Simulation summary

HSE06 predicts that Ni diffusing interstitially in zinc-blende gallium monophosphide (neutral) has a migration barrier (in all three dimensions) of 0.64 eV.
HSE06 gives Ta migration by the interstitial mechanism in SiC (3C, charge +1) (remark: r2SCAN's barrier changed by -0.30 eV from the smaller supercell to the larger, so it may not be converged in the cell's size; In r2SCAN, at the lowest form, the triplet lies only +0.33 eV from the closed shell before it relaxes, and it has a path only in the smaller cell; In earlier runs, with the minimum in another orientation, r2SCAN's value in the smaller cell differed from the larger cell's by 0.22 eV; this method missed its lab check) a migration barrier (in all three dimensions) of 1.27 eV.
r2SCAN predicts that vacancy-assisted diffusion of substitutional Sn on Al sites in θ-aluminum(III) oxide (-2 charge state) (remark: The r2SCAN search in the smaller supercell gave a path whose top lies 0.3 eV above this path's highest saddle in that same cell) has a migration barrier (along [0 1 0]) of 2.73 eV, a upper bound on the migration barrier (within the (1 0 0) plane) of 3.18 eV and a upper bound on the migration barrier (in all three dimensions) of 4.00 eV.
r2SCAN predicts that Si diffusing interstitially in zinc-blende ZnS (neutral) (remark: At the highest saddle the closed shell isn't the lowest electronic state) has a migration barrier (in all three dimensions) of 0.75 eV.
RPA+ on r2SCAN's orbitals predicts that Sn migration by the interstitial mechanism in BAs (zinc-blende, charge 0) (remark: this method missed its lab check) has a migration barrier (in all three dimensions) of 2.71 eV.
r2SCAN gives Zn diffusing interstitially in bulk 2H-tungsten(IV) sulfide (+2 charge state) a migration barrier (within the (0 0 1) plane) of 0.54 eV.
HSE06 predicts that vacancy-assisted diffusion of substitutional C on O sites in α-quartz germanium(IV) oxide (neutral, unpaired electrons: 2) has a migration barrier (in all three dimensions) of 2.76 eV and a top of the highest hop in which the guest moves of 2.54 eV.
r2SCAN gives Ge migration by the interstitial mechanism in YF3 (Pnma) (orthorhombic, charge 0) a migration barrier (along [0 1 0]) of 0.42 eV and a upper bound on the migration barrier (in all three dimensions) of 1.01 eV.
r2SCAN predicts that vacancy-assisted diffusion of substitutional Ca on Sc sites in bixbyite scandium sesquioxide (-4 charge state) (remark: The guest and the vacancy have formal charges of one sign, so they may repel, and be kept together only by the definition) has a migration barrier (in all three dimensions) of 2.44 eV and a top of the highest hop in which the guest moves of 1.98 eV.
RPA+ on r2SCAN's orbitals predicts that Zr diffusing interstitially in zinc-blende ZnSe (+2 charge state, unpaired electrons: 2) (remark: The search reached its limit of time before it had tried every likely hop, so a lower path is likelier than usual; If the spin changes on the way, to 0 unpaired electrons, the barrier in r2SCAN could be as low as 0.74 eV; If the spin changes on the way, to 0 unpaired electrons, the barrier in HSE06 could be as low as 0.90 eV; this method missed its lab check) has a migration barrier (in all three dimensions) of 1.44 eV.
RPA+ on HSE06's orbitals gives Ag diffusing interstitially in bixbyite yttrium sesquioxide (+1 charge state) (remark: this method missed its lab check) a migration barrier (in all three dimensions) of 0.51 eV.
RPA+ on r2SCAN's orbitals predicts that Co diffusing interstitially in polar orthorhombic hafnium(IV) oxide (+3 charge state) (remark: At the highest saddle the closed shell isn't the lowest electronic state; If the spin changes on the way, to 4 unpaired electrons, the barrier in r2SCAN could be as low as 2.86 eV; If the spin changes on the way, to 4 unpaired electrons, the barrier in HSE06 could be as low as 2.84 eV; If the spin changes on the way, to 2 unpaired electrons, the barrier in r2SCAN in the smaller cell could be as low as 3.11 eV; this method missed its lab check) has a migration barrier (along [0 0 1]) of 3.47 eV.
HSE06 predicts that C diffusing interstitially in wurtzite aluminium nitride (+2 charge state) (remark: this method missed its lab check) has a migration barrier (within the (0 0 1) plane) of 1.39 eV.
HSE06 predicts that Ag diffusing interstitially in zircon-type hafnium(IV) silicate (neutral, unpaired electrons: 1) has a migration barrier (along [0 0 1]) of 0.08 eV.
r2SCAN gives Ag diffusing interstitially in zinc-blende gallium(III) antimonide (+1 charge state) a migration barrier (in all three dimensions) of 0.24 eV.
r2SCAN predicts that P migration by the interstitial mechanism in BN (F-43m) (zinc-blende, charge -1) (remark: The r2SCAN search in the smaller supercell gave a path whose top lies 0.3 eV above this path's highest saddle in that same cell) has a migration barrier (in all three dimensions) of 5.47 eV.
r2SCAN gives Ru diffusing interstitially in garnet Y$_3$Al$_5$O$_{12}$ (+4 charge state, unpaired electrons: 2) (remark: In r2SCAN a form with the displaced host atom further from the guest, or the host further rearranged, lies up to 0.2 eV below the lowest compact form) a migration barrier (in all three dimensions) of 1.58 eV.
r2SCAN predicts that Ca diffusing interstitially in diamond-cubic carbon (+2 charge state, unpaired electrons: 2) (remark: In r2SCAN a form with the displaced host atom further from the guest, or the host further rearranged, lies up to 0.6 eV below the lowest compact form; If the spin changes on the way, to 0 unpaired electrons, the barrier in r2SCAN could be as low as 2.29 eV, or lower if opposite spins part; If the spin changes on the way, to 0 unpaired electrons, the barrier in HSE06 could be as low as 2.50 eV, or lower if opposite spins part) has a migration barrier (in all three dimensions) of 2.46 eV.
HSE06 predicts that V migration by the interstitial mechanism in ZnO (wurtzite, charge +3, unpaired electrons: 2) (remark: In r2SCAN a form with the displaced host atom further from the guest, or the host further rearranged, lies up to 0.3 eV below the lowest compact form; this method missed its lab check) has a migration barrier (in all three dimensions) of 1.28 eV.
HSE06 on a learned potential's paths predicts that Ag interstitial migration in AgLa3GeS7 (P6_3) (ion charge: 1, path: the easiest) has a migration barrier of 0.28 eV.
r2SCAN predicts that vacancy-assisted diffusion of substitutional O on C sites in rock-salt tantalum(IV) carbide has a migration barrier (in all three dimensions) of 3.13 eV and a top of the highest hop in which the guest moves of 1.65 eV.
r2SCAN on a learned potential's paths gives Y diffusion via vacancies in orthorhombic YScO$_3$ (yttrium orthoscandate) (Pnma, orthorhombic) (ion charge: 3, path: the easiest) a migration barrier of 3.27 eV.
r2SCAN gives Al diffusing interstitially in ordered ferroelectric Hf$_{0.5}$Zr$_{0.5}$O$_2$ (+3 charge state) (remark: this method missed its lab check) a migration barrier (along [1 0 0]) of 2.22 eV.
RPA+ on HSE06's orbitals gives Ag diffusing interstitially in rutile titanium(IV) oxide (+1 charge state) (remark: this method missed its lab check) a migration barrier (along [0 0 1]) of 0.45 eV.